Zn₃CuNi₂Hf₃ (space group P6̄2m) | DFT (r2SCAN) | ε2^inter(0.5 eV) 51 | ε2^inter(0.75 eV) 40 | ε2^inter(1 eV) 23 | ε2^inter(1.25 eV) 22 | ε2^inter(1.5 eV) 20 | ε2^inter(2 eV) 28
LaYAgZn (space group F-43m) | DFT (r2SCAN) | ε2^inter(0.5 eV) 83 | ε2^inter(0.75 eV) 40 | ε2^inter(1 eV) 28 | ε2^inter(1.25 eV) 22 | ε2^inter(1.5 eV) 18 | ε2^inter(2 eV) 12
PtNiBa₂N (space group P4/mmm) | DFT (r2SCAN) | ε2^inter(0.5 eV) 15 | ε2^inter(0.75 eV) 8.7 | ε2^inter(1 eV) 15 | ε2^inter(1.25 eV) 13 | ε2^inter(1.5 eV) 10 | ε2^inter(2 eV) 8.7
Ga₃Sr₂Si (space group P6̄m2) | DFT (r2SCAN) | ε2^inter(0.5 eV) 23 | ε2^inter(0.75 eV) 18 | ε2^inter(1 eV) 16 | ε2^inter(1.25 eV) 9.7 | ε2^inter(1.5 eV) 8.6 | ε2^inter(2 eV) 8.9
WV (space group Cmmm) | DFT (r2SCAN) | ε2^inter(0.5 eV) 36 | ε2^inter(0.75 eV) 26 | ε2^inter(1 eV) 25 | ε2^inter(1.25 eV) 27 | ε2^inter(1.5 eV) 29 | ε2^inter(2 eV) 24
CrW₆V (space group Cmmm) | DFT (r2SCAN) | ε2^inter(3 eV) 20 | ε2^inter(5 eV) 24
Sn₂Pd₂Mg (space group Pmmn) | DFT (r2SCAN) | ε2^inter(3 eV) 8.9 | ε2^inter(5 eV) 7.5
Zn₂LaSr₂As₄ (space group C2/m) | r2SCAN+rVV10 | ε2^inter(3 eV) 13 | ε2^inter(5 eV) 9.3
HgEu (space group Pm3̄m) | DFT (r2SCAN) | ε2^inter(3 eV) 6.9 | ε2^inter(5 eV) 4.9
AlInAg₆Ba₂ (space group C2/m) | DFT (r2SCAN) | ε2^inter(0.5 eV) 86 | ε2^inter(0.75 eV) 58 | ε2^inter(1 eV) 31 | ε2^inter(1.25 eV) 24 | ε2^inter(1.5 eV) 19 | ε2^inter(2 eV) 12
Zn₆CuNi (space group I4/mmm) | DFT (r2SCAN) | ε2^inter(3 eV) 12 | ε2^inter(5 eV) 5.9
Fr2YbF4 (space group I4/mmm) | DFT (r2SCAN) | ε2^inter(0.5 eV) 0.15 | ε2^inter(0.75 eV) 0.13 | ε2^inter(1 eV) 0.22 | ε2^inter(1.25 eV) 0.30 | ε2^inter(1.5 eV) 0.51 | ε2^inter(2 eV) 0.26
Pd4Au4Sn (space group I4/mmm) | DFT (r2SCAN) | ε2^inter(0.5 eV) 64 | ε2^inter(0.75 eV) 52 | ε2^inter(1 eV) 34 | ε2^inter(1.25 eV) 28 | ε2^inter(1.5 eV) 22 | ε2^inter(2 eV) 16
Mn2NiRhN (space group P4/mmm) | DFT (r2SCAN) | ε2^inter(0.5 eV) 68 | ε2^inter(0.75 eV) 48 | ε2^inter(1 eV) 37 | ε2^inter(1.25 eV) 29 | ε2^inter(1.5 eV) 28 | ε2^inter(2 eV) 22
PtFe₄Mo (space group F4̄3m) | DFT (r2SCAN) | ε2^inter(3 eV) 23 | ε2^inter(5 eV) 10
Pd₅ZrSc₂ (space group Pbam) | DFT (r2SCAN) | ε2^inter(3 eV) 13 | ε2^inter(5 eV) 12
CuPt₂Zr (space group P4/mmm) | DFT (r2SCAN) | ε2^inter(0.5 eV) 2.4 | ε2^inter(0.75 eV) 8.1 | ε2^inter(1 eV) 9.8 | ε2^inter(1.25 eV) 14 | ε2^inter(1.5 eV) 18 | ε2^inter(2 eV) 24
Pt2Cu5Al (space group Pbam) | DFT (r2SCAN) | ε2^inter(3 eV) 9.8 | ε2^inter(5 eV) 5.5
Sn₇Cu₂Ca₆ (space group C2/m) | DFT (r2SCAN) | ε2^inter(0.5 eV) 27 | ε2^inter(0.75 eV) 14 | ε2^inter(1 eV) 12 | ε2^inter(1.25 eV) 13 | ε2^inter(1.5 eV) 15 | ε2^inter(2 eV) 16
Cd₂RbF₆ (space group P3̄1m) | DFT (r2SCAN) | ε2^inter(0.5 eV) 3.8 | ε2^inter(0.75 eV) 0.05 | ε2^inter(1 eV) 0.34 | ε2^inter(1.25 eV) 3.9 | ε2^inter(1.5 eV) 4.0 | ε2^inter(2 eV) 2.4
ZrMnAs2 (space group P4/nmm) | DFT (r2SCAN) | ε2^inter(0.5 eV) 37 | ε2^inter(0.75 eV) 43 | ε2^inter(1 eV) 40 | ε2^inter(1.25 eV) 30 | ε2^inter(1.5 eV) 28 | ε2^inter(2 eV) 19
Ru₅Nb₂ZrB₂ (space group Cmmm) | DFT (r2SCAN) | ε2^inter(0.5 eV) 15 | ε2^inter(0.75 eV) 8.8 | ε2^inter(1 eV) 14 | ε2^inter(1.25 eV) 20 | ε2^inter(1.5 eV) 25 | ε2^inter(2 eV) 34
Al₂GaRuSc₃Ge₂ (space group Amm2) | DFT (r2SCAN) | ε2^inter(0.5 eV) 16 | ε2^inter(0.75 eV) 20 | ε2^inter(1 eV) 25 | ε2^inter(1.25 eV) 20 | ε2^inter(1.5 eV) 18 | ε2^inter(2 eV) 20
Ca2Rh4InAs3 (space group P-4m2) | DFT (r2SCAN) | ε2^inter(3 eV) 7.3 | ε2^inter(5 eV) 6.9
Ga₂La₃Ge₃ (space group I4cm) | DFT (r2SCAN) | ε2^inter(0.5 eV) 42 | ε2^inter(0.75 eV) 33 | ε2^inter(1 eV) 36 | ε2^inter(1.25 eV) 35 | ε2^inter(1.5 eV) 28 | ε2^inter(2 eV) 19
Ir₃Co (space group Pmm2) | DFT (r2SCAN) | ε2^inter(0.5 eV) 93 | ε2^inter(0.75 eV) 81 | ε2^inter(1 eV) 65 | ε2^inter(1.25 eV) 50 | ε2^inter(1.5 eV) 45 | ε2^inter(2 eV) 42
GaNi₂Mg₃La₂ (space group Cm) | DFT (r2SCAN) | ε2^inter(3 eV) 12 | ε2^inter(5 eV) 5.0
ordered Ba₀.₅Sr₀.₅Sb (space group Cm) | r2SCAN+rVV10 | ε2^inter(0.5 eV) 1.2 | ε2^inter(0.75 eV) 1.8 | ε2^inter(1 eV) 5.8 | ε2^inter(1.25 eV) 6.1 | ε2^inter(1.5 eV) 4.9 | ε2^inter(2 eV) 6.9
AlNi₂ (space group C2/m) | DFT (r2SCAN) | ε2^inter(0.5 eV) 50 | ε2^inter(0.75 eV) 41 | ε2^inter(1 eV) 36 | ε2^inter(1.25 eV) 36 | ε2^inter(1.5 eV) 27 | ε2^inter(2 eV) 18
NbB₂ (space group I4₁/amd) | DFT (r2SCAN) | ε2^inter(0.5 eV) 68 | ε2^inter(0.75 eV) 58 | ε2^inter(1 eV) 46 | ε2^inter(1.25 eV) 38 | ε2^inter(1.5 eV) 30 | ε2^inter(2 eV) 13
AlMn₆Si (space group P4/mmm) | DFT (r2SCAN) | ε2^inter(0.5 eV) 42 | ε2^inter(0.75 eV) 40 | ε2^inter(1 eV) 37 | ε2^inter(1.25 eV) 29 | ε2^inter(1.5 eV) 23 | ε2^inter(2 eV) 21
RhSr (space group P6₃/mmc) | DFT (r2SCAN) | ε2^inter(3 eV) 9.4 | ε2^inter(5 eV) 4.1